Simulation summary

| crystal | space group | case | method | superconducting temperature with 0.1 holes per atom [K] | superconducting temperature by anisotropic theory with 0.1 holes per atom [K] | electron-phonon coupling λ with 0.1 holes per atom | logarithmic mean energy of the phonons that couple with 0.1 holes per atom [meV] |
|---|---|---|---|---|---|---|---|
| Ag2CdGeTe4 | I-4, no. 82 | carriers: holes, per-atom: 0.1 | DFT (PBEsol) | 0.0 | 0.0 | 0.33 | 6.6 |